{"compound": "PdNi2", "space_group": "C2/m", "system": "on the lattice of CoNi2", "method": "PBEsol+DMFT", "largest lasting moment of a d shell in the paramagnet [μB]": 0.341, "largest instantaneous moment of a d shell [μB]": 1.029, "mass enhancement of the quasiparticles": 2.044}
{"compound": "sodium hexafluorotantalate", "space_group": "#225", "system": "(111) biaxial strain, ε = +1%", "method": "PBEsol", "theoretical smallest direct gap [eV]": 6.488}
{"compound": "GeSnPAs", "space_group": "#24", "method": "HSE12s", "theoretical band gap [eV]": 0.00}
{"compound": "Y-Ti-Nb-Ir compound YTiNbIr2", "space_group": "#119", "method": "PBEsol", "volume [Å³/atom]": 19.4}
{"compound": "UCo5Si3 (uranium cobalt silicide)", "space_group": "#123", "system": "+2.25% biaxial strain in (001), no Poisson relaxation", "method": "HISS", "remark": "doubtful: a control may not isolate what it is meant to, or may not be quite as described", "density of states within about 0.2 eV of the Fermi level [states/eV per atom]": 0.341, "largest spin moment on one atom [μB]": 2.155}
{"compound": "Ta-V-Co compound Ta4VCo5", "space_group": "#123", "method": "BEEF-vdW", "remark": "doubtful: it includes the strain energy of another functional's geometry", "formation energy [eV/atom]": -0.08}
{"compound": "Sr3MnO (strontium manganese oxide)", "space_group": "#221", "method": "PBEsol", "formation energy [eV/atom]": -0.75}
{"compound": "Cd4SnS5 (cadmium tin sulfide)", "space_group": "#139", "method": "rMGGAC", "density of states within about 0.2 eV of the Fermi level [states/eV per atom]": 0.085}
{"compound": "CaGeS2", "space_group": "#227", "method": "vdW-DF3-opt2", "mean electron effective mass [m_e]": 0.34}
{"compound": "MoPt2Se5Te", "space_group": "#8", "system": "+1.5% uniaxial deformation along [010]", "method": "PBE0", "theoretical band gap [eV]": 1.00}
{"compound": "V6MnCo", "space_group": "Cmmm", "system": "-0.75% biaxial strain in the (010) plane", "method": "HISS", "density of states within about 0.4 eV of the Fermi level [states/eV per atom]": 0.668}
{"compound": "Sc5MnPd4", "space_group": "P4/mmm", "method": "r2SCAN", "volume [Å³/atom]": 18.1}
{"compound": "Fe-Pt-Al compound FePtAl", "space_group": "#194", "method": "PBEsol", "remark": "without LO-TO splitting", "highest zone-center phonon frequency [cm-1]": 345}
{"compound": "zirconia", "space_group": "#61", "method": "rigid-ion Morse (force field)", "energy relative to the P3121 structure [meV/atom]": -799.3}
{"compound": "Sr-Ir-Zn compound SrIr3Zn2", "space_group": "#191", "method": "SCAN+rVV10", "density of states within about 0.2 eV of the Fermi level [states/eV per atom]": 1.107}
{"compound": "Hf2SnS5Se", "space_group": "#156", "system": "(0001) biaxial strain, ε = +3%", "method": "r2SCAN+D3(BJ)", "hole mass (harmonic mean over directions) [m_e]": 0.385, "mean in-plane stress, positive in tension [GPa]": 4.541}